Formula  Space group  System  Method  Remark  Result
a single Pt adatom on bare TiN(111), ending in Ti  -  -  rev-vdW-DF2  -  shortest interatomic distance to Ti at the equilibrium adsorption site (lowest in energy) 2.51 Å; adatom z coordinate at its ground-state site, with the clean surface's topmost atom at z = 0 1.88 Å; q$_{Bader}$ at the most stable adsorption site -1.12 e; adatom spin moment magnitude (Hirshfeld) at the preferred adsorption site 0.02 μ_B
Ga$_2$O$_3$ in the amorphous state  -  Ga atom (neighbours O at 1.87, 1.89, 1.92, 1.94 and 2.06 Å; nearest metal Ga at 2.89 Å; 4.52 Å from the defect) at an O vacancy (charge +1; the missing O was bonded to 2 Ga; nearest metals Ga at 1.9 Å, Ga at 2.9 Å, Ga at 3.1 Å, Ga at 3.4 Å and Ga at 3.5 Å)  HSE06 on r2SCAN geometries  a learned potential made the glass; this form is never the stable one in HSE06  s-like net spin within the atom's PAW radius 0.002 electrons; n$_p$↑ − n$_p$↓ within the atomic PAW sphere 0.000 electrons; l = 2 spin population in the atom's PAW augmentation sphere 0.001 electrons
clean (010)-oriented NiSi surface (Pnma convention, b shorter than a and c)  -  surface Ni atom (bonded to H and 4 Si, and to Si of the adsorbate; 0.2 Å above the adsorbate-free surface's top heavy atom; one of 2 alike) beside intact adsorbed trisilylamine, adsorbate coverage of 0.89 per nm²  r2SCAN ΔSCF on r2SCAN+rVV10 geometries  its lab check passed, but had no case like this; the thin slab distorts; the surface is metastable, as it has a lower form; partly dissociated, with a bond stretched by over 18%; its calibration, in a metal, may not carry over; at best metastable, as a reacted form is lower  Ni 2p3/2 binding energy (referenced to the Fermi level, calibrated to one measured line) 853.76 eV
single Co atom on unsupported monolayer hexagonal BN with a six-atom ring hole passivated by 6 H, one per rim atom  -  -  rev-vdW-DF2 on r2SCAN+rVV10 geometries  not checked against measurements; assumes that the spin changes freely; this method shows no barrier at that structure  E$_b$ for penetration through the sheet, from the landing site -0.11 eV
amorphous Si$_3$N$_4$ surface with 4.3 NH$_2$ nm⁻² and 4.3 NH nm⁻²  -  reaction N-H* + SiPh(OMe)3 → N-SiPh(OMe)2* + MeOH (SiPh(OMe)3 = trimethoxy(phenyl)silane), slab cell with a surface area of 1.16 nm²  r2SCAN+rVV10  this method missed its lab check on barriers; its edge-sharing tetrahedra may be unusually reactive; one patch of a glass that a learned potential made; the adsorbed and transition states count from slightly different forms of the surface; the slab has a lower form  activation barrier from the adsorbed state 1.32 eV
wurtzite GaN  -  $\mathrm{Zn_{Ga}}$, q = -1, defect density 1×10²⁰ cm⁻³, without phonon-carrier scattering, orientational average  HSE06 (partly with r2SCAN force constants) + T-matrix and Boltzmann transport  the same calculation in r2SCAN missed its lab check on dopants that give free carriers; the defect's scattering is probably a little low  κ$_{ph}$ at T = 200 K 310 W/m-K; κ$_{ph}$ at T = 400 K 138 W/m-K; κ$_{ph}$ at T = 600 K 90.2 W/m-K
reaction 4 Zn(C2H5)2(g) + RuCl4(g) → Ru(s) + 4 Zn(C2H5)Cl(g) + 4 C2H4(g) + 2 H2(g)  -  -  rev-vdW-DF2  this method missed its lab check, putting depositions too far uphill  ΔE$_{elec}$ of reaction -2.46 eV; reaction free energy ΔG(T = 200 °C, p$_i$ = 1 bar for each gas) -6.19 eV; reaction free energy ΔG(T = 300 °C, p$_i$ = 1 bar for each gas) -6.85 eV; reaction free energy ΔG(T = 400 °C, p$_i$ = 1 bar for each gas) -7.51 eV
bare Mo(110) surface  -  C atom (bonded to 3 H and C; C-C 1.50 Å) of intact adsorbed acetone, adsorbate coverage of 0.89 per nm²  r2SCAN ΔSCF on r2SCAN+rVV10 geometries  -  C 1s binding energy (referenced to the Fermi level, calibrated to one measured line) 284.69 eV
H$_3$PO$_4$-mediated Si–N bond cleavage in the Si(NH$_2$)$_3$-NHSi(NH$_2$)$_3$ cluster model of SiN_x in water  -  3 additional explicit H₂O, etchant at 1 mol L⁻¹, associative reaction path  ωB97M-V/SMD//B3LYP-D4  this method missed its lab check; probably overstates the barrier, as another protonated group would leave first; ωB97M-V's Si-N barriers are far below those from measured etch rates  ΔE‡_elec(gas) contribution to ΔG‡ (25 °C) 131.5 kJ/mol; implicit solvation term in ΔG‡ (25 °C) -84.5 kJ/mol; zero-point energy contribution to the Gibbs free energy of activation at 25 °C -10.3 kJ/mol; thermal enthalpy component of the free energy barrier at 25 °C -0.7 kJ/mol; activation entropy term −TΔS‡ at 25 °C 0.6 kJ/mol
Zr(OEt)4 adsorbed on hydroxylated α-Al2O3(0001), with 15.3 bridging OH per nm²  -  adsorbed as the whole molecule, 0.73 per square nanometre  RPBE-D3//r2SCAN+rVV10  not checked against measurements; counts from the monomer, though the vapour can be largely dimers  binding energy to the surface (negative if bound) -1.85 eV
Si$_{30}$C$_{10}$O$_{55}$H$_{30}$ supercell representing OSG (SiCOH) with 1 terminal methyl per 3 Si  -  reaction Si-CH3 + HF → Si-F + CH4 of one molecule with one Si-CH3 bond, one site picked for a low-lying TS, d(Si–C) = 1.83 Å, attacked Si bound to 3 O + 1 C, leaving C to 3 H + 1 Si, ∠Si–C–X = 109°, 111°, 113°  r2SCAN+rVV10  barely checked against measurements; the glass is a bond-switching model; probably about 0.2 eV too low, to judge by coupled cluster on molecules  barrier height ΔE‡ relative to the infinitely separated molecule and glass 1.27 eV; E$_{act}$ with respect to the molecule's most favorable state next to the bond 1.59 eV
OH-terminated amorphous SiO$_2$ (4.1 OH nm⁻²)  -  N atom (in C2H8N, which has no bond to the surface; bonded to 2 H and 2 C; donating 2 H bonds to O) of reacted HNMe2 (turned into C2H8N (with H from the slab, with no bond to the surface)), adsorbate coverage of 0.69 per nm²  HSE06 ΔSCF on r2SCAN+rVV10 geometries  its lab check passed, but had no case like this; one small patch, and a learned potential made the glass; the surface is metastable, as it has a lower form; other products may be lower  N 1s BE (vs. E$_{vac}$ of the adsorbate-free surface, one-point calibration to experiment) 407.00 eV
two-atom system of uncharged Na and As in free space  -  lowest-energy state found, zero impact parameter, as a function of c.m. collision energy  scalar-relativistic PBE0  not checked against measurements  classical turning point at 1 eV 1.999 Å; classical turning point at 3 eV 1.805 Å; classical turning point at 10 eV 1.475 Å; classical turning point at 30 eV 1.161 Å; classical turning point at 100 eV 0.885 Å; classical turning point at 300 eV 0.671 Å
monoclinic CuAl  C2/m, no. 12  off-center substitutional Cl at the Cu site, 2a sublattice of Cu, cell setting with β = 125°  PBEsol + defect scattering theory  not checked against measurements  Tr(Δρ$_0$)/(3c) (c → 0) 17.5 μΩ cm per at.%
gaseous W(NH2)2  -  name: diamidotungsten  PBE0-D3(BJ)//ωB97X-D3(BJ)  a ground state's spin is unsure  triplet–quintet electronic energy gap, E(triplet) − E(quintet) 0.32 eV
the reaction H2* + Cl* → HCl* + H* on Rh(111) precovered with 6.0 I per nm²  -  1.01 nm² cell  harmonic transition-state theory on rev-vdW-DF2  this method missed its lab check on clean surfaces' barriers; DFT didn't follow the whole path  log10 k$_{fwd}$ (s⁻¹ per site, unit coverages) at 200 °C 1.0; log10 k$_{fwd}$ (s⁻¹ per site, unit coverages) at 300 °C 3.0; log10 k$_{fwd}$ (s⁻¹ per site, unit coverages) at 400 °C 4.4; 300 °C reverse rate constant per site at unit coverages, log10(k/s⁻¹) 5.2
two-atom system of uncharged Zn and Zr in free space  -  lowest of the calculated electronic states  scalar-relativistic r2SCAN  -  ΔE from the lowest to the next-lowest electronic configuration found at R = 1.3 Å 0.08 eV; ΔE from the lowest to the next-lowest electronic configuration found at R = 1.4 Å 0.01 eV; ΔE from the lowest to the next-lowest electronic configuration found at R = 1.5 Å 0.09 eV; ΔE from the lowest to the next-lowest electronic configuration found at R = 1.6 Å 0.23 eV; ΔE from the lowest to the next-lowest electronic configuration found at R = 1.8 Å 0.45 eV; ΔE from the lowest to the next-lowest electronic configuration found at R = 2 Å 0.65 eV
polar orthorhombic (Pca21) ZrO2 with Gd on 6.25% of the cation sites and compensating vacancies on 1.56% of the O sites  -  (001) film at 0% biaxial strain, one quasi-random Zr30Gd2O63 cell, uniform polarization reversal with oxygen crossing the cation planes, through Pbcm  DFT (LDA)  not checked against measurements  polarisation switching barrier 148.0 meV per formula unit; E$_{reversed}$ − E$_{initial}$ (dopants fixed in place) 14.7 meV per formula unit; P$_s$ along c (ΔP/2) 68.4 μC/cm2
a regular Zn-O bond near the interface of amorphous Al2O3 on amorphous InGaZn4O7  -  0.2 Å into the amorphous Al2O3 from interface 1, total charge 0, reaction: among the atoms of Zn-O + HF, a step that breaks Zn-O, O-H, O-Al, Al-O, Al-O, Al-O, Al-O and F-H and forms Ga-O, O-Al, O-Al, O-Al, Al-O, Al-F, Al-O, Al-O, Al-O, Al-F, Al-O and O-H  DFT-HSE06  one path at one site in one model; a more direct path may be much lower; an end point may not be fully relaxed; may include a change elsewhere in the stack; more than one step, with one saddle converged; not checked against measurements  apparent activation energy relative to the separated neutral site and gas-phase HF 0.77 eV
gaseous TaF(OH)⁺  -  cation of: fluoro(hydroxo)tantalum  ωB97M-V//ωB97X-D3(BJ)  -  spin multiplicity of the lowest electronic state 3
gas-phase reaction Rh(dmap)3 + NH3 → Rh(NH2)(dmap)2 + Hdmap  -  dmap: 1-dimethylamino-2-propoxo  ωB97M(2)//PBE0-D3(BJ)  not checked against measurements; the saddle lies below the separated products; the reactants first form a complex; the barrier from the reactants' complex may be much higher  H$_{TS}$ − ΣH(separated reactants) at 298 K, one step 1.3 kJ/mol
one added water molecule (whole or as two hydroxyls) in amorphous Ga-Zn oxide (Ga:Zn = 2:1)  -  at a site beside a void where it rests at charge 0 as two hydroxyls, with O bonded to Ga at 1.87 Å, Zn at 2.12 Å, and O bonded to Ga at 1.92 Å, Zn at 2.05 Å, Zn at 2.16 Å  DFT-r2SCAN  a learned potential made the glass; not checked against measurements, and a related check on crystals missed; one site in one model; includes a lasting rearrangement of the glass  reaction energy for dissociation of the molecule into two hydroxyls -0.23 eV
loss of Br⁺ from gas-phase GaBr$_3$(C$_2$H$_4$)⁺ leaving neutral GaBr$_2$(C$_2$H$_4$)  -  -  ωB97M-V//ωB97X-D3(BJ)  not checked against measurements  dissociation energy at 0 K 5.56 eV
low-density non-crystalline InGaZnO$_4$ (mass density 5.24 g/cm³)  -  O atom (neighbours Zn at 1.96 Å (which has 4 O), Zn at 1.98 Å (4 O), In at 2.19 Å (6 O), In at 2.22 Å (4 O); 2.51 Å from the defect) at an O vacancy (charge 0; the missing O was bonded to 2 In and 1 Zn; nearest metals In at 1.6 Å, In at 1.7 Å, Zn at 2.2 Å, Ga at 3.2 Å and Zn at 3.3 Å)  DFT-r2SCAN  not checked against measurements; a learned potential made the glass; with the core hole its sign may differ  initial-state O 1s binding energy relative to the average for oxygen in the defect-free film 0.15 eV; initial-state contribution to the O 1s binding energy shift, referenced to the same atom with no defect present 0.46 eV